First-principles data

Calculations on a substitutional Ge impurity at the As site (GeAs) (site 1 of 2) in ordered GaP$_{0.2}$As$_{0.8}$ in Cm, #8 (1/12 substitution) with PET-OMat-S (machine-learned potential) yield a substitutional energy of 0.97 eV. With PBEsol, we obtain for a neutral Zn-on-Pt antisite (ZnPt) in Pt$_{2}$ZnAg in P4/mmm, #123 (relative to the pure elements, supercell of 32 atoms) a defect formation energy of -0.55 eV. With PBEsol, we obtain for F substituting for O (site 6 of 6) in HfZr3O8 in Pmm2 (1 in 16) (remark: doubtful: it includes the strain energy of another functional's geometry) a substitutional energy of 1.43 eV. With PBE, we obtain for a sheet of B2PN an electron affinity χ of 3.18 eV.